compound  case  functional  remark  result
antipolar orthorhombic (Pbca) Hf0.5Zr0.5O2  clamped to the polar phase's (001) plane at -1% biaxial strain, in its own lowest orientation, one quasi-random Hf16Zr16O64 cell  DFT-LDA  not checked against measurements  shortest edge of the pseudocubic cell 4.947 Å; middle edge of the pseudocubic cell 5.042 Å; longest edge of the pseudocubic cell 5.146 Å
layered hexagonal AlN doped with 16.7 cat% In, held flat  Al40In8N48 SQS supercell, one configuration, coherent with wurtzite (0001) at +3% biaxial strain  DFT-LDA  not checked against measurements  energy relative to the wurtzite film 279.3 meV per formula unit